Simulation summary

compound, space group, system, method, result
RbLuTe₂, P6₃/mmc, -, BEEF-vdW, mh* (harmonic average over directions) 0.396 m₀
WCu₃, Fm-3m, (001)-plane biaxial strain: -3.6%, r2SCAN, mass per unit volume 12.33 g/cm^3; nearest-neighbor distance averaged over all atoms 2.546 Å; d_min(Cu–first shell) 2.546 Å; distance from Cu to its farthest first-shell neighbor 2.546 Å; (001) out-of-plane strain 7.685 %
FeSbTe, P2₁/c, uniaxial [100] strain of +2.25%, PBEsol, atomic volume 20.0 Å^3/atom
Cd₃Zn₄SSe₆, Cm, -, PET-OMat-S (machine-learned potential), incompressibility 51 GPa